single layer of SnS-type SiTe, in a form that is relaxed from a start with the two planes slid opposite ways, and the metals close together between the chalcogens, on the polar form's lattice by DFT (PBEsol) (remark: not checked against measurements; the gap closes away from the polar form, so it's sensitive to the k-mesh; the gap closes, so it's sensitive to the k-mesh) -> energy measured from that of the polar phase -469.37 meV per 4-atom cell